Computed values

Task: estimate the LDA result for intermetallic Zr2PdLi3Al2 (space group P3m1, No. 156).
Answer: electronic density of states near the Fermi level (within about 0.2 eV) 0.614 states/eV per atom

Task: estimate the GGA-PBEsol result for Y4TiSb5 (yttrium titanium antimonide) (space group I4/m, No. 87).
Answer: electronic density of states near the Fermi level (within about 0.2 eV) 0.450 states/eV per atom